Simulation summary

diffusion of the pair of substitutional C and a vacancy on N sites along the Σ3 (111)[1-10] symmetric tilt grain boundary in rock-salt TiN; r²SCAN (remark: not checked against measurements); segregation energy referenced to the identical defect in bulk TiN (negative values favor segregation): -0.19 eV